Computed values

| crystal | symmetry | case | functional | remark | result |
|---|---|---|---|---|---|
| Zr4CrZn3 | P4/mmm | (110) surface, 9.3 Å film | DFT (PBEsol) | - | magnetization M 0.1 Bohr magnetons per atom |
| hexagonal Rh2Zn4GeSi (11-20) surface | P-6m2 | 6.1 Å film | DFT (r2SCAN) | - | work function 4.7 eV |
| Y3PSb2 | Fmmm | - | DFT (PBEsol) | - | cell volume per atom 26 A^3/atom |
| tetragonal VPd3Cu2 (110) surface | P4/mmm | 11.6 Å film | hybrid DFT (HSE06) | - | work function 4.7 eV |
| tetragonal Fe2IrAl3 (110) surface | P4/mmm | 6.2 Å film | mBEEF | - | magnetization M 0.6 Bohr magnetons per atom |
| tetragonal YHfCu4 | P4/mmm | point defect Ag_Cu (10-fold site), 12.5% Ag | hybrid DFT (HSE06) | - | DOS within ~0.4 eV of EF 0.309 states/eV per atom |
| Sc3Mo4 | I4/mmm | (100) surface, 6.3 Å film | hybrid DFT (HSE06) | doubtful: it includes the strain energy of another functional's geometry | specific surface energy 2.2 J m-2 |
| tetragonal Au2PdSn | I-4m2 | - | hybrid DFT (HSE06) | - | DOS within ~0.2 eV of EF 0.338 states/eV per atom; mean Fermi velocity ⟨vF⟩ 9.818 10⁵ m/s |
| HfFe2Al | Immm | - | DFT (PBEsol) | - | cell volume per atom 13 A^3/atom |
| rhombohedral HfZrTi2N4 | R-3m | neutral point defect H_i, 32-atom cell | optB88-vdW | - | DOS within ~0.4 eV of EF 0.386 states/eV per atom |
| rhombohedral Mg8Ag6Sn (11-20) surface | R-3 | 8.0 Å film | hybrid DFT (HSE06) | - | computed energy band gap 0.0 eV |
| Pd4Au3Sn | I4/mmm | (100) surface, 4.2 Å film | r²SCAN+D3(BJ) | doubtful: it includes the strain energy of another functional's geometry | specific surface energy 1.6 J m-2 |